Calculated properties

At the DFT (PBEsol) level, the band of the symmetric C-H stretch of CH3 bonded to C (one mode per cell) at the reacting site after the step O-H* + Si(nPr)Cl3 → O-Si(nPr)Cl2* + HCl on amorphous SiO2 with 4.1 OH per nm² (1.5 nm² cell) (remark: such values missed their lab check in r2SCAN+rVV10; one small patch, and a learned potential made the glass; the product may have lower forms) shows a harmonic frequency ω of 2946 cm^-1.
At the hybrid DFT (HSE06) level, an O vacancy near the interface of amorphous Al2O3 on amorphous InGa3Zn2O8 (3.9 Å into the amorphous InGa3Zn2O8 from interface 2, at a site bonded to 2 Ga + 1 Zn) (remark: one site in one model; a lower structure may be missing; this method missed its lab check) shows an effective correlation energy U for defect charge q = +1 of -1.32 eV.
At the rev-vdW-DF2//r2SCAN+rVV10 level, the reaction Sc(CH3)* + F* + Al(CH3)3(g) → Sc(CH3)2* + AlF(CH3)2(g) at a top Sc atom (originally bonded to 6 F) on ScF$_{3}$(100) surface at a six-coordinate site (1.62 nm² cell) (remark: not checked against measurements) shows a ΔE$_{uptake}$ of the ligand of 0.86 eV.
According to PBEsol on HSE06 geometries, Cl on As's site in zinc-blende GaAs in F-43m (charge +1, spin 1/2, about C3v symmetry, nucleus: Ga with 3 As at 2.45 to 2.46 Å, with the most spin) (remark: this charge is never the stable one; the isotropic part lacks core polarization) has an A$_{iso}$(⁶⁹Ga) of 1483 MHz and an axial hyperfine coupling constant b of ⁶⁹Ga (with A∥ = a + 2b) of 55.4 MHz.
At the RPBE//rev-vdW-DF2 level, the surface reaction BH$_{2}$N(CH$_{3}$)$_{2}$_ads → N(CH$_{3}$)$_{2}$_ads + BH$_{2}$_ads over Mo(321) shows an intrinsic activation energy of the surface step, from the adsorbed reactant of 0.83 eV and a saddle-point energy with respect to the gaseous reactant of -0.50 eV.
At the r2SCAN-D4//ωB97X-D3(BJ) level, the reactant complex of the gas-phase ligand exchange MoO2Cl2 + Al(C2H5)3 → MoO2(C2H5)Cl + Al(C2H5)2Cl (singlet) (remark: not checked against measurements) shows an enthalpy at 298 K with respect to the infinitely separated reactants of -61.3 kJ/mol.
According to ωB97M(2)//PBE0-D3(BJ), the gas-phase reaction Al(dmap)(CH3)2 → Al(CH3N(CH3)CHCH(CH3)O)(CH3) + CH4 (dmap: 1-dimethylamino-2-propoxide) (remark: the same calculation in ωB97M-V missed its lab check on main-group barriers) has a one-step enthalpy of activation, 298 K of 265.7 kJ/mol.
According to DFT (r2SCAN), an O atom (bonded to 1 In and 2 Ga; 1.80 Å from the defect) at an O vacancy holding one H (charge -1; as H on metal; the missing O was bonded to 2 In and 1 Ga; nearest metals Ga at 1.6 Å, In at 2.1 Å, In at 2.7 Å, Ga at 3.5 Å and Ga at 3.6 Å) in a-InGaZnO$_{4}$ (cooling rate 270 K/ps) (remark: not checked against measurements; a learned potential made the glass; it may ionize in a larger cell; metals trap two of the electrons, and in HSE06 such forms are almost never as stable as charge +1; without the cell's charged background, about 0.2 eV higher per unit of positive charge; with the core hole its sign may differ) has an O 1s XPS binding energy shift (initial-state approximation) referenced to the mean of all O sites in the defect-free film of -0.17 eV and an initial-state chemical shift of the O 1s XPS binding energy from the same atom's defect-free value of -0.26 eV.
At the ωB97M-V/SMD//B3LYP-D4 level, the aqueous cleavage of the Si-Si bond of SiH2-Si on an edge of a ten-atom cage cut from silicon and capped with H, as on a (100) face (a cluster model of silicon) by HF (3 further explicit waters, etchant at 1 mol/L, direct path with no adduct) (remark: this method missed its lab check) shows an electronic energy of the reactant complex relative to the isolated reactants of -20.4 kJ/mol, an electronic energy of the transition state relative to the separated reactants (Si-F forms, Si-Si breaks and 3 H transfers) of 65.5 kJ/mol and an electronic energy of the product complex relative to the isolated reactants of -76.7 kJ/mol.
According to DFT (PBEsol), the (201)[010] symmetric tilt grain boundary in θ-CuAl2 (remark: not checked against measurements; sensitive to the k-points) has an excess energy of the grain boundary per unit area of 0.245 J/m^2.
At the ωB97M-V/SMD//B3LYP-D4 with 12 explicit outer waters level, the reaction [VO$_{2}$(OH)$_{2}$]⁻ + Cl⁻ + H⁺ ⇌ [VO$_{2}$Cl(OH)]⁻ + H$_{2}$O in aqueous solution (remark: not checked against measurements, and ωB97M-V/SMD's mean absolute error on binding constants is 1.8 log units) shows a log10(K$_{eq}$) at T = 25 °C of 0.5 and a standard Gibbs free energy of reaction at 25 °C of -3.0 kJ/mol.
According to ωB97M-V without VV10//ωB97X-D3(BJ), gaseous EtCp (name: ethylcyclopentadienyl radical) has an electric dipole moment of 0.77 D.